Computed values

Sc$_{2}$V$_{2}$O$_{7}$ in No. 12; DFT (r2SCAN); formation enthalpy: -3.20 eV/atom
ZrPdAg$_{2}$ in No. 139; DFT (LDA); formation enthalpy: -0.31 eV/atom
BaAuNiGa in No. 160; hybrid DFT (HSE06); formation enthalpy: -0.35 eV/atom
CsRbTlInTe2 in Pm; DFT (r2SCAN); formation enthalpy: -0.76 eV/atom
SrMgCu$_{2}$Zn$_{2}$ in No. 164; DFT (r2SCAN); formation enthalpy: -0.17 eV/atom
Hf$_{2}$SSe$_{2}$Te in No. 156; HSE06+D3(BJ); formation enthalpy: -1.47 eV/atom
Tl$_{2}$Au$_{2}$Se$_{3}$S in No. 38; WC (remark: doubtful: it includes the strain energy of another functional's geometry); formation enthalpy: -0.14 eV/atom
Na$_{2}$MgZrTe$_{4}$ in No. 10; DFT (r2SCAN); formation enthalpy: -1.10 eV/atom
cobalt diantimonide (CoSb$_{2}$) in No. 140; DFT-PBEsol; formation enthalpy: 0.07 eV/atom [lab value: CoSb2 (P21/c): formation enthalpy -54 kJ/mol (298 K)]
Mg$_{2}$Cu$_{3}$Sb in No. 166; hybrid DFT (HSE06); formation enthalpy: -0.11 eV/atom
InAl$_{3}$N$_{2}$Sb$_{2}$ in No. 160; DFT-PBEsol; formation enthalpy: -0.06 eV/atom
Ca$_{4}$AsSbO in No. 107; hybrid DFT (HSE06) (remark: doubtful: it includes the strain energy of another functional's geometry); formation enthalpy: -1.78 eV/atom